DFT results

[r2SCAN] SrH2F4 (Fddd), on the lattice of CaH2F4 (remark: doubtful): directionally averaged hole effective mass (harmonic mean) = 5.513 m₀
[MVS] carbon dioxide (CO2) (P4_2/mnm), external pressure of 4 GPa: lowest photon energy hν with α ≥ 10 μm⁻¹ = 8.897 eV, reflectivity at 589 nm = 5.071 %, refractive index at 589 nm = 1.581, imaginary part of the refractive index at 589 nm = 0.000, refractive index at 193 nm = 1.772, imaginary part of the refractive index at 193 nm = 0.000 [experimental value: CO2 (cubic) at ambient pressure: refractive index 1.4 (at 589 nm, solid CO2)]
[PBEsol+DMFT] Sc4RuCo (P4/mmm), +1.5% equibiaxial strain in (001), other strain components zero: largest paramagnetic-state d-shell local moment at long times = 0.465 μB, max. d-shell μ_inst = 1.462 μB, quasiparticle mass renormalization = 1.380
[PBE] YMn2Ni3 (P6/mmm): formation energy = -0.18 eV atom⁻¹
[r2SCAN] Ga2Al6N6AsP (Cm): volume per atom = 12.9 Å^3/atom
[r2SCAN] Ru4NiPt3Al8 (I4/mmm): calculated VBM–CBM gap = 0.00 eV
[r2SCAN] Mn2Ga2Si (P-3m1), spin polarization neglected: calculated VBM–CBM gap = 0.00 eV
[HSE06@PBE] B2PAs (P3m1): calculated VBM–CBM gap = 1.68 eV
[PBEsol] HoBi2O4I (P4/mmm): formation energy = -2.01 eV atom⁻¹
[PBEsol] BaCaNH (P6_3mc): volume per atom = 18.9 Å^3/atom
[TPSS] NbNiPt (Pma2) (remark: doubtful: it includes the strain energy of another functional's geometry): formation energy = -0.29 eV atom⁻¹
[PBEsol] Ti2CoAl5 (P4/mmm), external pressure of 1.5 GPa: density of states N(E) averaged over approximately EF ± 0.2 eV = 0.605 states/eV per atom, near-EF spin polarization = -21.20 %, maximum local spin moment = 0.761 μB, magnetocrystalline anisotropy K per atom (K > 0 for an easy axis) = 0.005 meV/atom, MAE density (easy axis if positive) = 0.053 MJ/m³, μ_orb of the most magnetic element = 0.045 μB
[PBEsol] TiGaBr6 (R-3) (remark: without LO-TO splitting): highest phonon wavenumber at q = 0 (without LO–TO splitting) = 228 1/cm
[HSE06] Hf2GaC (R3m), external pressure of 8 GPa (remark: doubtful: the average over energy may be far from the value at the Fermi level itself, and can even change the other way): density of states N(E) averaged over approximately EF ± 0.2 eV = 0.188 states/eV per atom
[HSE06] Lu3Cu3SeS5 (P31m), shear strain of +3% between the [1-100] and [11-20] directions: average nearest-neighbour interatomic distance = 2.410 angstrom, distance from sulfur to the closest atom in its first coordination shell = 2.300 angstrom, longest center-to-vertex distance in the S coordination polyhedron = 2.370 angstrom
[PBEsol] Mg4ZnS5 (R-3m): c13 = 46.02 GPa, c33 = 155.9 GPa, c44 = 50.44 GPa, 50th-percentile optical transition energy = 6.145 eV, Poisson's ratio νH in the Hill approximation = 0.241, aggregate compressional wave velocity VP = 6.946 km s⁻¹
[CHGNet 0.3.0 (machine-learned potential)] PbNbNO2 (P4/mmm): lowest zone-center optical phonon frequency (negative if imaginary) = -397.9 1/cm
[SevenNet-l3i5 (machine-learned potential)] In3CdBi (P2_1/m) (remark: doubtful: it relaxed to a cell whose proportions differ from the given one's by over 8%): formation energy = 0.01 eV atom⁻¹
[PBEsol] In4AlPBi4 (Imm2), lattice fixed to that of In4AlPSb4: calculated VBM–CBM gap = 0.00 eV
[WC] potassium tetrachloroaurate(III) (KAuCl4) (P2_1/c) (remark: doubtful): directionally averaged hole effective mass (harmonic mean) = 2.945 m₀
[r2SCAN] Fe5Ge3 (I4/mcm): net magnetization = 1.52 Bohr magnetons per atom [experimental value: Fe5Ge3 (B8_2, P63/mmc): saturation moment per atom 1 μB (0 K)]
[rev-vdW-DF2] gallium dibromide (GaBr2) (Cm): directionally averaged hole effective mass (harmonic mean) = 0.717 m₀
[PBEsol] Zr2Pd2InP (I-42d), +2.25% equibiaxial strain in (100), other strain components zero: lowest photon energy hν with α ≥ 10 μm⁻¹ = 1.165 eV, reflectivity at 589 nm = 52.84 %, refractive index at 589 nm = 4.635, imaginary part of the refractive index at 589 nm = 2.750, refractive index at 193 nm = 1.484, imaginary part of the refractive index at 193 nm = 2.756
[HSE06] Hf2ZrSiO8 (P-42m): calculated VBM–CBM gap = 5.65 eV